Crystal & Symmetry & System & Theory & Remark & Result & measured \\
\hline
GeSe$_3$ & #78 & - & r²SCAN+rVV10 & - & calculated density 4.86 g/cm³; E$_{hull}$ (compound itself excluded from the hull) 2 meV atom⁻¹; cohesive energy E$_c$ 3.27 eV atom⁻¹ & GeSe3 (amorphous): density = 4.355 g/cm³ (293 K) \\
Cs2Mg3Te4 & Ibam & - & r²SCAN+rVV10 & - & mean atomic volume 37.4 Å^3/atom & - \\
Fe$_3$Ni$_4$Zn & #123 & double counting: fixed, bands: r2scan, kelvin: 600 & r²SCAN+DMFT at 600 K with a fixed double counting, paramagnetic & - & DMFT spectral gap in the paramagnetic state 0.0 eV; largest PM-state long-lived site magnetic moment along one axis calculated with DMFT 2.28 μ_B; largest equal-time local moment ⟨m_z²⟩^(1/2) from dynamical mean-field theory (DMFT) 2.57 μ_B & - \\
Sr5ZnP4 & Pmmn & no spin & DFT (r2SCAN) & - & theoretical band gap 0.50 eV & - \\
CoF3 & I41/a & - & r²SCAN+U & - & maximum local magnetic moment 3.11 μ_B; saturation magnetization 0.00 T; E(lowest non-FM order) − E(FM) -95 meV per magnetic atom & CoF3 (rhombohedral VF3 type, R-3c): ordered moment = 4.4 μB (for Co, neutron diffraction) \\
La4Ti2O9 & P2/c & - & a test of r²SCAN+U's magnetic order (no splitting calculated) & not an altermagnet & average altermagnetic spin splitting (HSE06) 0.000 eV & - \\
Al$_2$O$_2$(CO$_3$) & #55 & - & r²SCAN+rVV10 & - & net spin moment 0.00 μB per atom & - \\
Fe$_4$Mo$_3$O$_{15}$ & #146 & - & r²SCAN+U & - & formation energy per atom -1.72 eV atom⁻¹ & - \\
W2NiCu & P-3 & - & DFT (r2SCAN) & the magnetic order is undecided & maximum local magnetic moment 0.75 μ_B; saturation magnetization 0.11 T; magnitude of the spin polarization at the Fermi level 31 %; E(lowest non-FM order) − E(FM) 0.0 meV per magnetic atom & - \\
SrCoMoN$_3$ & #14 & - & DFT (r2SCAN) & - & calculated density 5.40 g/cm³; E$_{hull}$ (compound itself excluded from the hull) 57 meV atom⁻¹; cohesive energy E$_c$ 5.03 eV atom⁻¹ & - \\
CuAl2SbO6 & P1 & - & r²SCAN+rVV10 & - & theoretical band gap 0.26 eV & - \\
Fe2MoAl & Fm-3m & - & DFT (r2SCAN) & - & maximum local magnetic moment 2.23 μ_B; saturation magnetization 0.00 T; magnitude of the spin polarization at the Fermi level 0.00 %; E(lowest non-FM order) − E(FM) -260 meV per magnetic atom & - \\